DFT results

Compound	Symmetry	System	Functional	Result
LiTiPt2	#225	-	PBE	N(E) within ~0.2 eV of E_F 0.650 states/eV per atom; average Fermi velocity 4.926 10⁵ m/s
LiRh	#187	-3% (0001) biaxial strain, out-of-plane dimension fixed	LDA	N(E) within ~0.2 eV of E_F 0.626 states/eV per atom; average Fermi velocity 5.100 10⁵ m/s; E_strained − E_unstrained 37.50 meV atom⁻¹; mean in-plane stress σ_∥ (positive = tensile) -17.48 GPa
NiPt	#123	lattice fixed to that of NiFe	PBEsol	N(E) within ~0.2 eV of E_F 1.492 states/eV per atom; average Fermi velocity 3.603 10⁵ m/s; polycrystalline shear modulus in the Voigt-Reuss-Hill approximation 181.1 GPa; Young's modulus E in the Hill approximation 491.8 GPa; elastic modulus C11 1087 GPa; elastic modulus C12 323.0 GPa
hcp In	#194	-	PBEsol	N(E) within ~0.2 eV of E_F 0.462 states/eV per atom; average Fermi velocity 13.40 10⁵ m/s
LuGa3	Pm-3m	+3% uniaxial strain along [111]	BLYP	N(E) within ~0.2 eV of E_F 0.386 states/eV per atom; average Fermi velocity 7.649 10⁵ m/s; E_strained − E_unstrained 3.930 meV atom⁻¹; σ_uniaxial (tensile > 0) 1.397 GPa
CuZr	Cm	-	r2SCAN	N(E) within ~0.2 eV of E_F 0.902 states/eV per atom
half-Heusler MgNiBi	F-43m	-	PBE	N(E) within ~0.2 eV of E_F 0.484 states/eV per atom; average Fermi velocity 6.714 10⁵ m/s
θ-TaN	P-6m2	-	TPSS	N(E) within ~0.2 eV of E_F 0.034 states/eV per atom